{"compound": "ordered ScIn₀.₅Ga₀.₅", "space_group": "Pmma", "method": "r2SCAN meta-GGA", "⟨q_Bader⟩(Sc) [e]": 1.34, "⟨q_Bader⟩(In) [e]": -1.21, "⟨q_Bader⟩(Ga) [e]": -1.46}